Simulation summary

- In<sub>7</sub>FeSe<sub>8</sub> (space group Cm, #8), well-separated dopants: LDA (remark: doubtful: the moment doesn't fit the electron count, so bands are partly filled on this k-mesh) net magnetic moment of the simulation cell (spin only) 7.56 μB, maximum spin magnetic moment on a single atom 2.999 μB